* C vacancy near the SiO2/4H-SiC(11-20) interface, 6.9 Å into the 4H-SiC from interface 1, at a site bonded to 4 Si: HSE06 (remark: one site in one model; this method missed its lab check) (+1/0) charge transition level above the VBM of amorphous SiO2 4.00 eV, depth of the (+1/0) defect level below the conduction band edge of amorphous SiO2 3.47 eV, 0/-2 trap level above the valence band edge of 4H-SiC 2.75 eV, EC − E(0/-2) for 4H-SiC 0.39 eV, (0/-2) charge transition level above the VBM of amorphous SiO2 5.13 eV, depth of the (0/-2) defect level below the conduction band edge of amorphous SiO2 2.35 eV
* O vacancy near the interface of SiO2 on Si0.25Ge0.75(001) at its own lattice constant, 1.6 Å into the amorphous SiO2 from interface 2, at a site bonded to 2 Si: HSE06 (remark: one site in one model; one charge is only metastable; this method missed its lab check) (+2/0) charge transition level above the VBM of amorphous SiO2 3.10 eV, depth of the (+2/0) defect level below the conduction band edge of amorphous SiO2 4.37 eV, (+1/0) charge transition level above the VBM of Si0.25Ge0.75 -2.45 eV, Ec − E(+1/0), Si0.25Ge0.75 3.28 eV, (+1/0) charge transition level above the VBM of amorphous SiO2 1.93 eV, depth of the (+1/0) defect level below the conduction band edge of amorphous SiO2 5.54 eV
* interstitial H near the interface of SiO2 on Si(111), 5.2 Å into the amorphous SiO2 from interface 1, bonded to 1 H at charge +1, bonded to 1 H at charge -1: HSE06 (remark: one site in one model; its rebonding leaves an atom further out short of a bond; the defect moves or rebonds away from this site; this method missed its lab check) (0/-1) charge transition level above the VBM of amorphous SiO2 4.52 eV, depth of the (0/-1) defect level below the conduction band edge of amorphous SiO2 2.95 eV
* an N vacancy near the interface of SiO2 on GaN(1-100), 0.5 Å into the GaN from interface 1, at a site bonded to 3 Ga + 1 Si: HSE06 (remark: one site in one model; one charge is only metastable; this method missed its lab check) (-2/-3) charge transition level above the VBM of amorphous SiO2 5.55 eV, depth of the (-2/-3) defect level below the conduction band edge of amorphous SiO2 1.92 eV
* interstitial H near the interface of amorphous SiO2 on β-Ga2O3(010), 0.0 Å into the β-Ga2O3 from interface 2, bonded to 1 O at charge +1, bonded to 1 Ga at charge -1: HSE06 (remark: one site in one model; one charge is only metastable; the H stays a proton, with its electrons on the stack's own atoms; this method missed its lab check) (0/-1) charge transition level above the VBM of amorphous SiO2 4.01 eV, depth of the (0/-1) defect level below the conduction band edge of amorphous SiO2 3.47 eV
* interstitial O near the interface of amorphous SiO2 on amorphous InGaZnO4 (model 2), 5.2 Å into the amorphous InGaZnO4 from interface 2, bonded to 1 O at charge +2, bonded to 1 Si + 2 Zn at charge -2: HSE06 (remark: one site in one model; the defect moves or rebonds away from this site; its depth differs with its charge; this method missed its lab check) (0/-2) charge transition level above the VBM of amorphous SiO2 2.34 eV, depth of the (0/-2) defect level below the conduction band edge of amorphous SiO2 5.14 eV